Calculated properties

crystal, space group, system, functional, remark, result
LiSn2BiSe4, P2/m, "neutral lithium on the bismuth site, 32-atom supercell, referenced to the pure elements", rev-vdW-DF2, doubtful: it includes the strain energy of another functional's geometry, formation enthalpy -0.90 eV
AlBN2, P3m1, "neutral boron monovacancy, calculated in a cell of 36 atoms", GGA-PBEsol, "doubtful: the moment doesn't fit the electron count, so bands are partly filled on this k-mesh", theoretical max. energy gap near EF 3.731 eV; theoretical E_LUMO − E_HOMO 0.000 eV
CoPt4, I4/mmm, "neutral Co vacancy, 25-atom cell", r²SCAN, -, mean outward NN displacement Δr around the defect -0.014 Å; max. displacement of host atoms 0.087 Å
Y4SiPTe2, P2/m, "neutral tellurium monovacancy (site 1 of 2), calculated in a cell of 32 atoms", HSE, -, N(E) within ~0.4 eV of EF 0.293 states/eV per atom
H4MnO2Br2, C2/m, "neutral hydrogen monovacancy, 36-atom supercell, referenced to the pure elements", HSE, not the ground state; doubtful: it includes the strain energy of another functional's geometry, formation enthalpy 2.13 eV
LaCuCdAs2, P3m1, "neutral lanthanum monovacancy, calculated in a cell of 45 atoms", HSE, -, theoretical max. energy gap near EF 0.554 eV; theoretical E_LUMO − E_HOMO 0.000 eV
VMo3Ge5Si3, Pm, "Sn substituting for Ge (site 1 of 5), 1 in 10", r²SCAN, -, lattice parameter along the a axis 6.302 Å; b 3.389 Å; lattice constant c 8.559 Å; avg. dopant–NN distance (10 neighbors) 2.825 Å; atomic volume change ΔΩ/Ω0 1.920 %
W2Mo, I4/mmm, "(100)-oriented surface, film thickness 11.0 Å", r²SCAN, -, N(E) within ~0.2 eV of EF 0.885 states/eV per atom
RuAgSn4, Fmmm, "neutral silver on the ruthenium site, 24-atom supercell, referenced to the pure elements", revTPSS, doubtful: it includes the strain energy of another functional's geometry, formation enthalpy 1.03 eV
2H-niobium(IV) sulfide, -, "calcium dopant on a niobium site, 1/8 substitution", rev-vdW-DF2, -, ΔE_sub 1.69 eV
KZnSb, P-6m2, "(11-20)-oriented surface, film thickness 6.7 Å", HSE, -, conduction band minimum below the vacuum level 2.81 eV
Ti2Co6B, Fm-3m, "(111) surface, 4.2 Å film", r²SCAN, doubtful, surface energy per unit area 2.55 J/m²
ScHf5C6, C2/m, -, HSE, -, N(E) within ~0.4 eV of EF 0.192 states/eV per atom
WPt3Ni, -, "slab cut parallel to the (010) plane, thickness t ≈ 14 Å (ordered-cell indices), Au substitution at the outermost Pt sites", GGA-PBEsol, -, theoretical E_gap 0.00 eV
ordered Mg0.2Cd0.4Zn0.4O, Cm, "iron dopant on a zinc site (site 2 of 2), 1/6 substitution", GGA-PBEsol, -, ΔE_sub 0.92 eV
ordered AlAs0.2Sb0.8, Imm2, -, MACE-MPA-0 (machine-learned potential), without LO-TO splitting, maximum zone-center phonon frequency (no LO-TO splitting) 302 cm^-1
Co3AuSn2, P-3m1, "(10-10)-oriented surface, film thickness 7.5 Å", MACE-MPA-0 (machine-learned potential), -, surface energy per unit area 0.99 J/m²
Ba4MgIn, P4/mmm, "(110)-oriented surface, film thickness 9.0 Å", GGA-PBEsol, -, work function Φ 2.64 eV
silicon monotelluride (SiTe), P-3m1, "two-dimensional structure, number of layers: 1", HSE, doubtful: it includes the strain energy of another functional's geometry, formation enthalpy 0.04 eV per atom
LaU3As4, Pm-3m, -, r2SCAN+SOC, doubtful: it includes the strain energy of another functional's geometry, "E_mix (ref. UAs and LaAs, both Fm-3m) 8.958 meV atom⁻¹"
Cs2SrMnBr6, P-3m1, "(10-10)-oriented surface, film thickness 20.0 Å", GGA-PBEsol, -, E_vac − E_VBM 4.72 eV
BaMgAuGa2, Imm2, -, MVS, -, N(E) within ~0.2 eV of EF 0.432 states/eV per atom
WCoPt2, I4/mmm, "(100)-oriented surface, film thickness 5.7 Å", HSE, -, net magnetization 0.49 μB per atom
Cu2HfS3, C2/m, -, r²SCAN, -, lattice parameter along the a axis 18.26 Å; b 3.718 Å; lattice constant c 6.573 Å; theoretical density 6.010 g cm⁻³; average nearest-neighbor distance 2.288 Å; β (conventional cell) 95.62 °
ScNi2, Fd-3m, "Mg substituting for Sc, 1 in 8", r²SCAN, "doubtful: the average over energy may be far from the value at the Fermi level itself, and can even change the other way", N(E) within ~0.4 eV of EF 0.790 states/eV per atom
CaPdAuAg, I-4m2, -, r2SCAN+D3(BJ)+SOC, -, theoretical E_gap 0.00 eV
LaPd2Ga, P63/mmc, "(10-10)-oriented surface, film thickness 11.4 Å", HISS, doubtful: it includes the strain energy of another functional's geometry, surface energy per unit area 1.39 J/m²
BiNiF6, R-3, "lead dopant on a bismuth site, 1/4 substitution", r2SCAN+rVV10, doubtful, M_tot per cell 5 μB
sodium nickel dioxide (NaNiO2), P21/c, "(010)-oriented surface, film thickness 4.5 Å", r2SCAN+rVV10, -, net magnetization 0.25 μB per atom
calcium pyroniobate (Ca2Nb2O7), C2/m, "(110)-oriented surface, film thickness 5.5 Å", GGA-PBEsol, -, E_vac − E_VBM 6.90 eV
ordered Hf0.5Zr0.5Zn2, Immm, -, r²SCAN, -, theoretical E_gap 0.00 eV
LuCu2Si2, I4/mmm, "(100)-oriented surface, film thickness 7.7 Å", HSE, doubtful: it includes the strain energy of another functional's geometry, surface energy per unit area 1.80 J/m²